DFT results

Compound & Symmetry & System & Method & Remark & Result \\
\hline
wurtzite GaN & P63mc & Li on Ga's site, charge -1, spin 1/2, about C3v symmetry, nucleus: N with 3 Ga at 1.94 Å, with the most spin & PBEsol on HSE06 geometries & - & ¹⁴N isotropic hyperfine coupling constant 17.5 MHz; axial part b of the ¹⁴N hyperfine interaction (A∥ = a_iso + 2b) 24.4 MHz; e²Qq/h (¹⁴N) 2.00 MHz; spin-up minus spin-down electron count in the atom's Voronoi cell 0.530 electrons \\
amorphous gallium-zinc oxide (5:1 Ga:Zn) & - & O atom (bonded to 2 Ga and 1 Zn; 3.86 Å from the defect) at interstitial H (charge +1; as a hydroxyl; nearest metals Ga at 2.4 Å, Ga at 2.6 Å, Ga at 2.6 Å, Ga at 2.8 Å and Ga at 3.4 Å) & DFT (r2SCAN) & such values missed their lab check; a learned potential made the glass; includes a lasting rearrangement of the glass & nuclear quadrupole coupling constant C_Q of ¹⁷O 3.58 MHz; EFG asymmetry parameter η 0.65 \\
amorphous indium-gallium oxide (3:1 In:Ga) & - & O atom (bonded to 2 In and 1 Ga; 3.27 Å from the defect) at interstitial H (charge -1; as a hydroxyl; nearest metals Ga at 2.5 Å, Ga at 2.5 Å, In at 2.5 Å, In at 2.6 Å and In at 2.7 Å) & DFT (r2SCAN) & such values missed their lab check; a learned potential made the glass; metals trap two of the electrons, and in HSE06 such forms are almost never as stable as charge +1 & nuclear quadrupole coupling constant C_Q of ¹⁷O 4.01 MHz; EFG asymmetry parameter η 0.81 \\
amorphous SiO₂ surface with an OH density of 4.1 nm⁻² & - & reaction O-H* + RuO4 → O-RuO3(OH)* at a full inhibitor layer of CF3COOH (bound by CF3COOH + OH* → C2O2F3* + H2O; 3.4 per nm²), 1.45 nm² cell, gas at 10 Pa & transition-state theory on optB88-vdW//r²SCAN+rVV10 & not checked against measurements; one patch of a glass that a learned potential made; the slab has a lower form; with estimated vibrations & Arrhenius parameter Ea for the rate constant from the adsorbed state at 250 °C 1.68 eV; common logarithm of the forward reaction rate coefficient (per second, from the adsorbed state) at 250 °C -5.0; log10 of the back-reaction rate constant in s⁻¹ at 250 °C 12.5; base-10 logarithm of the per-site forward rate in s⁻¹ at 250 °C, assuming no reverse reaction -12.5 \\
adsorbed acac layer on Al/Rh-terminated RhAl(110) & - & 1.01 nm² cell, acac: acetylacetonate & rev-vdW-DF2 & the surface itself rearranges & work function at an adsorbate density of 4.9 nm⁻² 3.63 eV; layer-averaged Bader charge of the adsorbates at a surface density of 4.9 nm⁻² -0.90 e \\
gaseous HF & - & name: hydrogen fluoride & binary-encounter-Bethe (BEB) theory on Hartree-Fock orbitals with an ωB97M-V threshold & not checked against measurements & electron-impact ionization rate constant (Maxwellian EEDF, Te = 2 eV) 2.9e-18 m³/s; electron-impact ionization rate constant (Maxwellian EEDF, Te = 3 eV) 5.8e-17 m³/s; electron-impact ionization rate constant (Maxwellian EEDF, Te = 5 eV) 7.5e-16 m³/s; electron-impact ionization rate constant (Maxwellian EEDF, Te = 10 eV) 6.5e-15 m³/s \\
interstitial H near the interface of GeO2 on Ge(001) & - & 6.3 Å into the Ge from interface 1, bonded to 2 Ge at charge +1, bonded to 1 Ge at charge -1 & DFT (r2SCAN) & one site in one model; a metastable level in HSE06; its depth differs with its charge; the same calculation in HSE06 missed its lab check & E(0/-1) − EV, with EV of Ge 0.04 eV \\
amorphous Al2O3 with 7.2 OH per nm² & - & bis(ethylbenzene)molybdenum adsorbed on a full inhibitor layer of butylphosphonic acid (bound by BuPO3H2 + OH* → PC4H10O3* + H2O; 5.4 per nm²), 1.11 nm² cell & transition-state theory on r²SCAN+rVV10 & not checked against measurements; crowded by its periodic images; one patch of a glass that a learned potential made; the reference layer relaxed to a lower form; the slab has a lower form; with estimated vibrations & Arrhenius E_des for intact molecular desorption at 250 °C 0.66 eV; log10(ν_des / s⁻¹) for desorption of the intact molecule at 250 °C 18.4; log10 of the molecular desorption rate constant in s⁻¹ at 150 °C 10.5; log10 of the molecular desorption rate constant in s⁻¹ at 250 °C 12.1; log10 of the molecular desorption rate constant in s⁻¹ at 350 °C 13.1 \\
alpha-trisilicon tetranitride & - & H(N) defect, on the 2a site with 3 Si neighbours at a mean 1.73 Å & DD-RSH-CAM & a further charge may be stable; the carriers may be the host's own; a charge may not be stable & lowest stable charge state q -4 e \\
amorphous Ga₂O₃ & - & Ga atom (bonded to 5 O at 1.85 to 2.12 Å), defect-free, quenched sample 1 & LAK on r²SCAN geometries & such values missed their lab check; a learned potential made the glass & ⁷¹Ga C_Q -21.8 MHz \\
WO(OH)* → WO₂* + H* on W(110) & - & - & optB88-vdW//rev-vdW-DF2 & this method puts whole depositions too far uphill & reaction energy with each species adsorbed separately -0.73 eV \\
amorphous In-Ga-Zn oxide (In:Ga:Zn = 2:1:1) & - & O atom (neighbours Zn at 1.87 Å (which has 4 O), Ga at 1.95 Å (5 O), Zn at 2.07 Å (4 O), In at 2.28 Å (5 O); 2.17 Å from the defect) at an O vacancy (charge +2; the missing O was bonded to 1 In, 1 Ga and 2 Zn; nearest metals Zn at 1.9 Å, Ga at 2.0 Å, In at 2.0 Å, Zn at 2.7 Å and Zn at 3.7 Å) & LAK on r²SCAN geometries & such values missed their lab check; a learned potential made the glass; includes a lasting rearrangement of the glass & nuclear quadrupole coupling constant C_Q of ¹⁷O -2.35 MHz; EFG asymmetry parameter η 0.34 \\